Computed values

compound	symmetry	case	theory	calculated band gap [eV]	measured
germanium disulfide	I-42d, #122	under biaxial strain of +2.4% in the (110) plane	HISS	4.36	unstrained GeS2 (phase not stated): band gap = 3.4 eV
Ca1 Cd2 Se4 Zn1	R3m, #160	-	optB88-vdW	0.71	-
NaLiTeO4	I-4	+0.8% uniaxial strain along [110]	GW (G0W0@HSE06)	6.87	-
Nb2 S8 Ta1 W1	P3m1, #156	-	HSE06+D3(BJ)	0.00	-